the first transition state in the aqueous cleavage of the Si-N bond of Si(NH2)2(OH)-NHSiH3 (a cluster model of silicon nitride) by HF with acetic acid (3 further explicit waters, etchant at 1 mol/L, its parts already together, associative path; at this point: Si-F forms) was studied in ωB97M-V/SMD//B3LYP-D4, where its Si-F WBO (bond being formed) equals 0.16.